rev-vdW-DF2 gives HF adsorbed on Si-terminated IrSi(011) (axes b < a < c) with 5.1 F per nm² adsorbed beforehand (1.57 nm² of surface per periodic cell) a r(F–H) within the adsorbate of 0.95 angstrom.